{"compound": "antipolar orthorhombic (Pbca) ZrO2 with Y on 3.12% of the cation sites, Sc on 3.12% of the cation sites and compensating vacancies on 1.56% of the O sites", "system": "stress-free, one quasi-random Zr30YScO63 cell", "method": "PBEsol", "remark": "not checked against measurements", "pseudocubic short-axis length [angstrom]": 5.033, "middle pseudocubic lattice parameter [angstrom]": 5.091, "long-axis lattice parameter of the pseudocubic cell [angstrom]": 5.249}
{"compound": "polar orthorhombic (Pca21) ZrO2 with Sc on 6.25% of the cation sites and compensating vacancies on 1.56% of the O sites", "system": "clamped to the polar phase's (001) plane at +1% biaxial strain, in its own lowest orientation, one quasi-random Zr30Sc2O63 cell", "method": "LDA", "remark": "not checked against measurements", "pseudocubic short-axis length [angstrom]": 4.986, "middle pseudocubic lattice parameter [angstrom]": 5.065, "long-axis lattice parameter of the pseudocubic cell [angstrom]": 5.253}
{"compound": "t-ZrO2 (space group P42/nmc) co-doped with 12.5% Y and 6.25% Si on cation sites plus 3.12% compensating V_O per O site", "system": "stress-free, one quasi-random Zr26Y4Si2O62 cell", "method": "r²SCAN", "remark": "not checked against measurements; the tetragonal cell has distorted in this method", "pseudocubic short-axis length [angstrom]": 5.147, "middle pseudocubic lattice parameter [angstrom]": 5.153, "long-axis lattice parameter of the pseudocubic cell [angstrom]": 5.161}
{"compound": "monoclinic (P21/c) HfO2 with In on 6.25% of the cation sites and compensating vacancies on 1.56% of the O sites", "system": "stress-free, one quasi-random Hf30In2O63 cell", "method": "r²SCAN+rVV10", "remark": "not checked against measurements", "pseudocubic short-axis length [angstrom]": 5.104, "middle pseudocubic lattice parameter [angstrom]": 5.180, "long-axis lattice parameter of the pseudocubic cell [angstrom]": 5.275}
{"compound": "monoclinic (P21/c) HfO2 with In on 6.25% of the cation sites and Nb on 6.25% of the cation sites", "system": "stress-free, one quasi-random Hf28In2Nb2O64 cell", "method": "LDA", "remark": "not checked against measurements", "pseudocubic short-axis length [angstrom]": 5.045, "middle pseudocubic lattice parameter [angstrom]": 5.141, "long-axis lattice parameter of the pseudocubic cell [angstrom]": 5.212}
{"compound": "Nd-doped tetragonal (P42/nmc) Hf0.5Zr0.5O2 with Nd on 18.8% of cation sites and compensating vacancies on 4.69% of O sites", "system": "stress-free, one quasi-random Hf13Zr13Nd6O61 cell", "method": "r²SCAN+rVV10", "remark": "not checked against measurements; the tetragonal cell is distorted, and is tetragonal only on average; nearer to cubic than to tetragonal", "pseudocubic short-axis length [angstrom]": 5.163, "middle pseudocubic lattice parameter [angstrom]": 5.172, "long-axis lattice parameter of the pseudocubic cell [angstrom]": 5.191}
{"compound": "P42/nmc tetragonal ZrO2 containing 12.5% cerium on the metal sites", "system": "clamped to the polar phase's (111) plane at 0% biaxial strain, in its own lowest orientation, one quasi-random Zr28Ce4O64 cell", "method": "r²SCAN", "remark": "not checked against measurements", "pseudocubic short-axis length [angstrom]": 5.137, "middle pseudocubic lattice parameter [angstrom]": 5.142, "long-axis lattice parameter of the pseudocubic cell [angstrom]": 5.272}
{"compound": "tetragonal (P42/nmc) ZrO2 with Si on 6.25% of the cation sites", "system": "clamped to the polar phase's (001) plane at 0% biaxial strain, in its own lowest orientation, one quasi-random Zr30Si2O64 cell", "method": "LDA", "remark": "not checked against measurements; the tetragonal cell is distorted, and is tetragonal only on average", "pseudocubic short-axis length [angstrom]": 5.004, "middle pseudocubic lattice parameter [angstrom]": 5.006, "long-axis lattice parameter of the pseudocubic cell [angstrom]": 5.237}
{"compound": "antipolar orthorhombic (Pbca) Hf0.5Zr0.5O2 doped with 6.25 cat.% Ti", "system": "clamped to the polar phase's (001) plane at -3% biaxial strain, in its own lowest orientation, one quasi-random Hf15Zr15Ti2O64 cell", "method": "PBEsol", "remark": "not checked against measurements", "pseudocubic short-axis length [angstrom]": 4.864, "middle pseudocubic lattice parameter [angstrom]": 5.077, "long-axis lattice parameter of the pseudocubic cell [angstrom]": 5.257}
{"compound": "antipolar orthorhombic (Pbca) ZrO2 doped with 9.38 cat.% Si", "system": "stress-free, one quasi-random Zr29Si3O64 cell", "method": "r²SCAN+rVV10", "remark": "not checked against measurements", "pseudocubic short-axis length [angstrom]": 5.008, "middle pseudocubic lattice parameter [angstrom]": 5.091, "long-axis lattice parameter of the pseudocubic cell [angstrom]": 5.201}
{"compound": "monoclinic (P21/c) HfO2 with Lu on 6.25% of the cation sites and Nb on 6.25% of the cation sites", "system": "stress-free, one quasi-random Hf28Lu2Nb2O64 cell", "method": "HSE06", "remark": "not checked against measurements", "pseudocubic short-axis length [angstrom]": 5.129, "middle pseudocubic lattice parameter [angstrom]": 5.177, "long-axis lattice parameter of the pseudocubic cell [angstrom]": 5.307}
{"compound": "monoclinic (P21/c) ZrO2 where La and Ge occupy 12.5% and 6.25% of the cation sites and compensating vacancies occupy 3.12% of the O sites", "system": "stress-free, one quasi-random Zr26La4Ge2O62 cell", "method": "PBEsol", "remark": "not checked against measurements", "pseudocubic short-axis length [angstrom]": 5.208, "middle pseudocubic lattice parameter [angstrom]": 5.244, "long-axis lattice parameter of the pseudocubic cell [angstrom]": 5.311}
{"compound": "monoclinic (P21/c) Hf0.5Zr0.5O2 where Al and Y occupy 6.25% and 6.25% of the cation sites and compensating vacancies occupy 3.12% of the O sites", "system": "stress-free, one quasi-random Hf14Zr14Al2Y2O62 cell", "method": "LDA", "remark": "not checked against measurements", "pseudocubic short-axis length [angstrom]": 5.097, "middle pseudocubic lattice parameter [angstrom]": 5.142, "long-axis lattice parameter of the pseudocubic cell [angstrom]": 5.226}
{"compound": "orthorhombic antipolar Hf0.5Zr0.5O2 (space group No. 61, Pbca) containing lutetium on 12.5% of its cation sites and charge-balancing oxygen vacancies on 3.12% of its O sites", "system": "stress-free, one quasi-random Hf14Zr14Lu4O62 cell", "method": "LDA", "remark": "not checked against measurements", "pseudocubic short-axis length [angstrom]": 5.015, "middle pseudocubic lattice parameter [angstrom]": 5.056, "long-axis lattice parameter of the pseudocubic cell [angstrom]": 5.183}
{"compound": "polar orthorhombic (Pca21) HfO2", "system": "clamped to the polar phase's (101) plane at +1% biaxial strain, in its own lowest orientation", "method": "r²SCAN", "remark": "not checked against measurements", "pseudocubic short-axis length [angstrom]": 5.045, "middle pseudocubic lattice parameter [angstrom]": 5.080, "long-axis lattice parameter of the pseudocubic cell [angstrom]": 5.271}
{"compound": "monoclinic (P21/c) ZrO2 with N on 3.12% of the anion sites and H on 3.12% of the anion sites", "system": "stress-free, Zr32O60N2H2 cell", "method": "HSE06", "remark": "not checked against measurements", "pseudocubic short-axis length [angstrom]": 5.158, "middle pseudocubic lattice parameter [angstrom]": 5.194, "long-axis lattice parameter of the pseudocubic cell [angstrom]": 5.321}